DFT results

PBE+D3 gives a neutral Ga vacancy (VGa) (site 2 of 2) in As2GaIn (space group Amm2) (32-atom cell, μi = μi(pure element)) (remark: doubtful: it includes the strain energy of another functional's geometry) a defect formation energy of 3.13 eV.
RPBE predicts that an InN4Sc2Y(100) slab (space group I-4m2) (t_film = 11.6 Å) (remark: doubtful: it includes the strain energy of another functional's geometry) has a surface energy σ of 0.78 J m⁻².
GGA-PBE gives a neutral Li vacancy (VLi) (next to 12 Li) in Li4Sr (space group P6_3/mmc) (30-atom supercell, Li-rich conditions) a defect formation energy of 0.34 eV.
GGA-PBEsol predicts that a Hf4N3(100) slab (space group I4/mmm) (t_film = 11.2 Å) has a surface energy σ of 1.77 J m⁻².
GGA-PBE predicts that LiB2C4 (space group Amm2) has a density of states N(E) averaged over approximately EF ± 0.4 eV of 0.210 states/eV per atom.
GGA-PBEsol predicts that a GaInO4Zn(11-20) slab (space group R3m) (t_film = 8.3 Å) has an E_vac − E_CBM of 4.74 eV.
DFT-LDA gives Hf2TiSnS4Se4 (space group Cm) a density of states N(E) averaged over approximately EF ± 0.4 eV of 0.191 states/eV per atom.
GGA-PBE gives a tetragonal As2BaFe2(101) slab (space group I4/mmm) (t_film = 7.5 Å) (remark: doubtful: it includes the strain energy of another functional's geometry) a surface energy σ of 1.10 J m⁻².
GGA-PBE gives a C2Hf3N(001) slab (space group I4/mmm) (t_film = 13.7 Å) a density of states N(E) averaged over approximately EF ± 0.2 eV of 0.164 states/eV per atom.
MACE-MPA-0+D3(BJ) (machine-learned potential) gives an isolated sheet of CdI2-type I2Mg (4-layer slab) a cleavage energy Ecl of 0.22 J m⁻².
r²SCAN gives a thin (10-10)-oriented layer of STi (approx. thickness 8 Å, Te instead of the outermost S) a density of states N(E) averaged over approximately EF ± 0.2 eV of 0.626 states/eV per atom, a near-EF spin polarization of 47.92 % and a highest spin magnetic moment among all atomic sites of 0.740 μ_B.
GGA-PBEsol gives a β-Pt2Si(10-10) slab (t_film = 5.6 Å) a surface energy σ of 1.86 J m⁻².
GGA-PBE predicts that a Hg2S2SeZn(11-20) slab (space group P3m1) (t_film = 8.3 Å) has an E_vac − E_CBM of 4.68 eV.
r²SCAN predicts that a neutral Ti vacancy (VTi) (next to 1 C and 2 N) in CNTi4 (space group Cmmm) (simulation box of 24 atoms) has a density of states N(E) averaged over approximately EF ± 0.4 eV of 0.599 states/eV per atom.
HSEsol gives a neutral Ga-on-Sb antisite (next to 2 Al and 2 Ga) in Ga7AlP6Sb2 (space group Pm) (32-atom cell) a highest spin magnetic moment among all atomic sites of 0.000 μ_B.
rev-vdW-DF2 predicts that TaMoS4 (space group Cm) has a density of states N(E) averaged over approximately EF ± 0.2 eV of 0.450 states/eV per atom.
GGA-PBE gives TiCoSi (space group P-62m) a ΔEf of -0.79 eV atom⁻¹.
SevenNet-0+D3(BJ) (machine-learned potential) gives a N substitutional on Se (NSe) in GaInSeTe (space group R3m) (ε_biaxial = +1%, strain plane (0001) in the ordered-cell basis, doping level 1/7) a substitution energy E_sub of 1.99 eV.
DFT-LDA predicts that AlN3Sc2 (space group P2/m) has a ΔEf of -2.05 eV atom⁻¹.
GGA-PBEsol gives a Si4TiZr(110) slab (space group F222) (t_film = 6.4 Å) (remark: doubtful: it includes the strain energy of another functional's geometry) a surface energy σ of 2.20 J m⁻².
PET-OMat-S (machine-learned potential) gives a CdHgSe3Zn(11-20) slab (space group P3m1) (t_film = 8.6 Å) a surface energy σ of 0.18 J m⁻².
RPBE predicts that a neutral Sn vacancy (VSn) in GeO4Sn (space group Cmmm) (simulation box of 24 atoms) (remark: doubtful: the moment doesn't fit the electron count, so bands are partly filled on this k-mesh) has a total spin moment per cell of 2.319 μ_B and a highest spin magnetic moment among all atomic sites of 0.626 μ_B.
GGA-PBEsol predicts that a Si substitutional on Ga (SiGa) (site 2 of 3) in AlGa5N5P (space group R3) (1/10 substitution) has a computed widest DOS gap near the Fermi level EF of 1.378 eV and a computed gap between the highest occupied and lowest unoccupied levels of 0.000 eV.
GGA-PBEsol predicts that AlLaO6ScY (space group I-4) has a volume per atom of 11.5 Å3/atom.
GGA-PBE predicts that spinel MgRh2O4 (space group Fd-3m) has a largest normal-mode wavenumber at the simulation cell's Brillouin-zone center of 590.9 cm-1.
PET-OMAD-S (machine-learned potential) predicts that C3HfVW (space group P3m1) has an elastic modulus C44 of 209.8 GPa.
DFT-LDA predicts that an isolated sheet of MoSeTe (space group P-3m1) (4-layer slab) has a VBM depth below vacuum of 4.34 eV.
WC predicts that a hcp Y(0001) slab (space group P6_3/mmc) (t_film = 8.4 Å) (remark: doubtful: it includes the strain energy of another functional's geometry) has a surface energy σ of 1.08 J m⁻².
PBE+D3(BJ) gives As (space group Cmce) a density of states N(E) averaged over approximately EF ± 0.2 eV of 0.083 states/eV per atom.
PBE0@PBE predicts that GaInSe2 (space group R3m) has a computed band gap of 1.60 eV.
GGA-PBEsol predicts that a monoclinic O2Zr(001) slab (space group P2_1/c) (t_film = 5.2 Å) has a VBM depth below vacuum of 7.13 eV.
GGA-PBE gives AsIn3PSb (space group Imm2) a ΔEf of -0.17 eV atom⁻¹.